Within r2SCAN, LuAgCdSe3 (lutetium silver cadmium selenide) in Imm2, #44 is found to have an electronic permittivity of 8.85.
Within r2SCAN, LiBF4 in I41/amd, #141 is found to have an electronic permittivity of 1.89, a lowest optical vibration of 62 cm⁻¹, a highest vibration at Γ, with the longitudinal shift of 1215 cm⁻¹ and a polar coupling factor 1/ε∞ − 1/ε0 of 0.473.
Within r2SCAN, NaGaCl4 (sodium gallium chloride) in I-4, #82 is found to have an electronic permittivity of 2.48.
Within r2SCAN, TlInBr2 in Fm-3m is found to have an electronic permittivity of 6.39.
La2O2(CN2) in P-3m1, #164 was studied in r2SCAN, where its electronic permittivity equals 3.96, its lowest optical vibration at Γ equals 89 cm⁻¹ and its highest vibration at Γ, with the longitudinal shift equals 2190 cm⁻¹.
Within r2SCAN, Na2HgF4 in Pnma is found to have an electronic permittivity of 2.62, a lowest optical vibration at Γ of -31 cm⁻¹ and a highest vibration at Γ, with the longitudinal shift of 439 cm⁻¹.
CdTaVO6 in Cm was studied in r2SCAN, where its electronic permittivity equals 4.88.
LiAlSiSe4 in I222, #23 was studied in r2SCAN, where its electronic permittivity equals 4.65.
LiCa2CuP2 in Pnma was studied in r2SCAN, where its electronic permittivity equals 9.20, its lowest optical vibration at Γ equals 67 cm⁻¹ and its highest vibration at Γ, with the longitudinal shift equals 508 cm⁻¹.
Within r2SCAN, LiICl4 in C2/c is found to have an electronic permittivity of 3.73.
Bi4Ga2Se9 in C2/m was studied in r2SCAN, where its electronic permittivity equals 10.29.
Rb2KTlCl4 (rubidium potassium thallium chloride) in R3m, #160 was studied in r2SCAN, where its electronic permittivity equals 3.08.
La4O4Se3 in Amm2, #38 was studied in r2SCAN, where its electronic permittivity equals 7.14, its lowest optical vibration at Γ equals 42 cm⁻¹, its highest vibration at Γ, with the longitudinal shift equals 508 cm⁻¹ and its mean frequency of the polar vibrations equals 72 cm⁻¹.
Within HSE06, Cs2LiInF6 (cesium lithium indium fluoride) in Fm-3m, #225 is found to have an electronic permittivity of 2.27, a lowest optical vibration at Γ of 34 cm⁻¹ and a highest vibration at Γ, with the longitudinal shift of 456 cm⁻¹.
NaGa(SO4)2 in C2/m, #12 was studied in r2SCAN, where its electronic permittivity equals 2.54, its lowest optical vibration equals 78 cm⁻¹, its highest vibration at Γ, with the longitudinal shift equals 1326 cm⁻¹ and its polar coupling factor 1/ε∞ − 1/ε0 equals 0.256.
SrCaZr2O6 in P42mc was studied in r2SCAN, where its electronic permittivity equals 4.25, its lowest optical vibration at Γ equals 55 cm⁻¹, its highest vibration at Γ, with the longitudinal shift equals 780 cm⁻¹ and its mean frequency of the polar vibrations equals 126 cm⁻¹.
TeSeO4 in P21 was studied in HSE06+D3, where its electronic permittivity equals 4.45, its lowest optical vibration at Γ equals 37 cm⁻¹, its highest vibration at Γ, with the longitudinal shift equals 973 cm⁻¹ and its least principal static permittivity equals 19.66.
Within r2SCAN, RbTiF5 (rubidium titanium fluoride) in C2/m, #12 is found to have an electronic permittivity of 2.31, a lowest optical vibration at Γ of 69 cm⁻¹, a highest vibration at Γ, with the longitudinal shift of 753 cm⁻¹, a lowest polar vibration of 69 cm⁻¹ and a static birefringence of 4.09.
KBS2O8 in P4/ncc was studied in r2SCAN, where its electronic permittivity equals 2.37, its lowest optical vibration equals 56 cm⁻¹, its highest vibration at Γ, with the longitudinal shift equals 1422 cm⁻¹ and its width of negative permittivity between 770 and 1250 cm⁻¹ equals 37 cm⁻¹.
Within r2SCAN, Cs3BaF5 (cesium barium fluoride) in P-6m2, #187 is found to have an electronic permittivity of 2.33, a lowest optical vibration of 36 cm⁻¹ and a top vibration frequency of 365 cm⁻¹.
Within r2SCAN, LuPO4 in Cmcm is found to have an electronic permittivity of 2.94, a lowest optical vibration at Γ of 36 cm⁻¹ and a highest vibration at Γ, with the longitudinal shift of 1188 cm⁻¹.
Within r2SCAN, LaBi2O4I in P4/mmm, #123 is found to have an electronic permittivity of 6.10.
Within r2SCAN, CuIn3I4 (copper indium iodide) in I-43m, #217 is found to have an electronic permittivity of 7.68.
Within r2SCAN, K2TlCl3 (potassium thallium chloride) in C2/m, #12 is found to have an electronic permittivity of 3.25.
Within r2SCAN, Ca2Ga2O5 (calcium gallium oxide) in Ima2, #46 is found to have an electronic permittivity of 3.62, a lowest optical vibration of 114 cm⁻¹, a highest vibration at Γ, with the longitudinal shift of 757 cm⁻¹ and a polar coupling factor 1/ε∞ − 1/ε0 of 0.202.
TlLaSe2 (thallium lanthanum selenide) in R-3m, #166 was studied in r2SCAN, where its electronic permittivity equals 6.90, its lowest optical vibration at Γ equals 40 cm⁻¹ and its top vibration frequency equals 188 cm⁻¹.
Within r2SCAN, beta-ZnMoO4 is found to have an electronic permittivity of 5.46, a lowest optical vibration at Γ of 91 cm⁻¹ and a highest vibration at Γ, with the longitudinal shift of 899 cm⁻¹.
Within HSE06, LiBeAs (lithium beryllium arsenide) in P4/nmm, #129 is found to have an electronic permittivity of 8.16, a lowest optical vibration at Γ of 118 cm⁻¹ and a highest vibration at Γ, with the longitudinal shift of 578 cm⁻¹.
Within r2SCAN, ScP3O8F2 in C2, #5 is found to have an electronic permittivity of 2.01, a lowest optical vibration at Γ of 63 cm⁻¹ and a highest vibration at Γ, with the longitudinal shift of 1341 cm⁻¹.
LiAlO2 (lithium aluminum oxide) in P4/nmm, #129 was studied in r2SCAN, where its electronic permittivity equals 2.65.
BaGa2Te4 (barium gallium telluride) in Cccm, #66 was studied in r2SCAN, where its electronic permittivity equals 7.56.
Within r2SCAN, AgGaGeSe4 in I-4 is found to have an electronic permittivity of 7.10, a lowest optical vibration at Γ of 47 cm⁻¹ and a highest vibration at Γ, with the longitudinal shift of 290 cm⁻¹.